DFT results

crystal  system  theory  remark  result
pair of neutral La atoms in vacuum  lowest electronic state found, relative to the separate atoms  scalar-relativistic ωB97M-V  not checked against measurements  interaction energy (2.4 Å apart) -1.926 eV; interaction energy (2.6 Å apart) -2.289 eV
the gas-phase dissociation Hf(MeCp)2(OMe) → Hf(MeCp)(OMe) + MeCp  -  ωB97M-V//ωB97X-D3(BJ)  not checked against measurements; spin-contaminated  bond dissociation energy at 0 K 4.33 eV
gas-phase insertion reaction of SiF2 with AlH(CH3)2 giving AlH(SiF2CH3)(CH3)  -  PW6B95-D3(BJ)//ωB97X-D3(BJ)  -  reaction enthalpy at 298 K -129.9 kJ/mol
sublimation 1/2 Al2(C5H10N)2H4(s) → AlC5H12N(g) (C5H10N has SMILES C1CC[N-]CC1)  molecular crystal, space group P21/c, 2 formula units per primitive cell  rev-vdW-DF2  this method missed its lab check on differences between like compounds; this functional's sublimation energies depend on the pseudopotentials  static sublimation energy (no vibrations) 167.9 kJ/mol; sublimation enthalpy at 298 K 161.4 kJ/mol